Calculated properties

elemental silicon-I, Au$_{Si}$–N$_{Si}$ center, charge 0, spin 1, about C3v symmetry, nucleus: Si with 4 Si at 2.35 to 2.36 Å, 5.92 Å from the atom with the most spin, mean of 6 alike / HSE06 (remark: the ground state is unsure) / local spin population from Voronoi analysis 0.033 electrons / atomic s spin population ρ$_s$ (PAW sphere) 0.003 electrons / p contribution to the site's PAW-sphere spin magnetisation 0.013 electrons / atomic d spin population ρ$_d$ (PAW sphere) 0.001 electrons